{"compound": "PbSc2NbO6 (lead scandium niobium oxide)", "space_group": "R32, rhombohedral", "method": "SevenNet-l3i5 (machine-learned potential)", "E_form [eV per atom]": -2.5}
{"compound": "TaNbAsP", "space_group": "Imm2", "method": "GGA-PBEsol", "length of lattice vector a [Å]": 3.360, "cell parameter along the b axis [Å]": 3.388, "unit-cell edge length c [Å]": 11.46, "density ρ [g/cc]": 9.665, "mean nearest-neighbour (NN) spacing [Å]": 2.539, "shortest P–neighbor distance in the first coordination shell [Å]": 2.511}